DFT results

single S adatom on the Ni(111) surface
functional: RPBE
d_min(adatom–Ni) at the saddle point of the lowest-energy hopping path: 2.11 Å
vertical distance above the clean surface's outermost atom at the saddle of the minimum-barrier hop: 1.58 Å
Bader charge at the transition state for the most favourable hop: -0.51 e
absolute Hirshfeld spin moment of the adatom at the saddle point of the easiest hop: 0.09 Bohr magnetons